Crystal; Space group; Functional; Remark; Density [g/cm³]; lab value
Mg5In4Al; P4/mmm; r2SCAN; -; 4.58; -
Sn4Ag3CuLa2; P-4m2; r2SCAN; -; 7.89; -
Ga7PtCa2; P-4m2; r2SCAN; -; 6.59; -
In3AlTe4; Pmn21; r²SCAN+rVV10; -; 5.60; -
WTi2O6; C2/m; r²SCAN+U; -; 6.49; -
InK3F6; Pn-3; r2SCAN; -; 3.19; -
Pt2Fe3; I4/mmm; r2SCAN; -; 13.6; -
Co13La6Sb; I4/mcm; r2SCAN; -; 7.54; -
bismuth nickel oxide; P2_1/m; r²SCAN+U; -; 9.06; -
β-lithium ammonium sulphate; Pna2_1; r2SCAN; -; 1.92; density = 1.896 g/cm³ (II, 298 K, X-ray)
Sn3LaS6; P2_1/m; r²SCAN+rVV10; -; 4.78; -
CaAg2(SeO3)2; C2/m; r2SCAN; elastically unstable; 5.35; -